Computed values

| crystal | functional | remark | result |
|---|---|---|---|
| interstitial H in amorphous In2O3 (in cells of 150 atoms) | r2SCAN meta-GGA | a learned potential made the glass; not checked against measurements; the RPA puts such levels lower in energy | sample-to-sample standard deviation of the transition level ε(+1/-1) between the lowest-energy sites of the respective charge states, with only the hydride counted at q = -1 0.07 eV |
| H interstitial in an amorphous In-W mixed oxide (In:W = 5:1 by moles of metal) | HSE06 (relaxed in HSE06) | a learned potential made the glass; not checked against measurements; the RPA puts such levels lower in energy; single trapped electrons weren't searched, and may be lower in hybrids | sample-to-sample standard deviation of the transition level ε(+1/-1) between the lowest-energy sites of the respective charge states, with only the hydride counted at q = -1 0.08 eV; sample-to-sample standard deviation of the ε(+1/-1) charge transition level, each charge state at its most stable site 0.11 eV |
| interstitial H in amorphous SnO2 | HISS | a learned potential made the glass; not checked against measurements; some of its traps are shallow in r2SCAN, and may ionise in a larger cell | sample-to-sample standard deviation of the ε(+1/-1) charge transition level, each charge state at its most stable site 0.23 eV |
| O vacancy in amorphous In–Zn–O with a cation ratio In:Zn of 1:1 | r2SCAN meta-GGA | a learned potential made the glass; not checked against measurements; the RPA puts such levels lower in energy; some of its traps are shallow in r2SCAN, and may ionise in a larger cell | sample-to-sample standard deviation of the ε(+2/0) charge transition level, each charge state at its most stable site 0.14 eV |